DFT results

Bi₂O₆Te [Aea2] | r²SCAN | mean atomic volume 13.5 Å³ per atom
Mo-Ir-Co compound MoIr₂Co [Amm2] | HSE | magnetic moment per atom 0.42 Bohr magnetons per atom
GeSi₅Ti₃ [I4mm] | SevenNet-l3i5 (machine-learned potential) | C11 145.1 GPa | C12 157.9 GPa | C13 90.91 GPa | C33 240.5 GPa | C44 74.59 GPa
Mg3NbAu4 [P4/mmm], +1% biaxial strain in the (001) plane | PET-OMat-S (machine-learned potential) | E_strained − E_unstrained 0.578 meV per atom | ⟨σ∥⟩ (tension positive) 0.537 GPa
Ta-Nb-W compound Ta₄Nb₃W [P4/mmm] | r²SCAN | mean atomic volume 17.7 Å³ per atom
CsCl-type CuZr, +4.5% [111] uniaxial strain | r²SCAN | DOS within ~0.2 eV of EF 1.425 states/eV per atom | average band velocity magnitude at EF 2.821 10⁵ m/s | E_strained − E_unstrained 9.908 meV per atom | uniaxial stress (tension positive) 3.996 GPa
Ca-Co-Ni-Pb compound CaCoNiPb₂ [P4₂/mmc] | DFT-LDA | magnetic moment per atom 0.22 Bohr magnetons per atom
tin copper sulfide (Sn₂Cu₅S₇) [C2], (100) biaxial strain, ε = +2.4% | LAK | DOS within ~0.4 eV of EF 0.417 states/eV per atom
Ag₂BaS₂SeTeZr [P1] | B3LYP | calculated Eg 2.55 eV
VFeCoNi [Pmmm], on the lattice of VRuCoNi | r²SCAN (remark: doubtful) | DOS within ~0.2 eV of EF 0.498 states/eV per atom | average band velocity magnitude at EF 3.313 10⁵ m/s | electron spin polarization in an energy window around EF -87.38 % | maximum local spin moment 2.611 μ_B | M_orb for the most magnetic atomic species 0.050 μ_B
Sc-Co-Al compound Sc₂CoAl [P4/mmm] | MACE-MPA-0 (machine-learned potential) | C44 59.13 GPa | ν (Hill average) 0.271 | polycrystalline longitudinal sound velocity 6.011 km s⁻¹ | polycrystalline shear wave velocity 3.368 km s⁻¹ | Debye temperature from elastic constants 432.6 K
Nb3TiSi2Sn2 [P-6m2] | MACE-MPA-0 (machine-learned potential) | mean atomic volume 18.9 Å³ per atom
barium lead titanium oxide (BaPbTi₂O₆) [Amm2], +1.6% [010] uniaxial strain | GGA-PBEsol | mean atomic volume 12.6 Å³ per atom
Mn-Pt-Cu-Ag compound Mn₄Pt₂CuAg [C222], (001) biaxial strain, ε = +1% | HISS (remark: doubtful: the result may have an error that comes from the set-up or the analysis) | magnetic moment per atom 0.03 Bohr magnetons per atom
Mn-Ni-Al compound MnNiAl₂ [P4/mmm] | GAM (remark: without LO-TO splitting) | highest optical phonon frequency at Γ 328 cm^-1
ordered Al₀.₈₇₅In₀.₁₂₅As [P3̄m1], constrained to the Al₇InP₈ lattice | r²SCAN | average nearest-neighbor distance 2.518 angstrom | average nearest-neighbor distance at the 6-coordinate As site 2.553 angstrom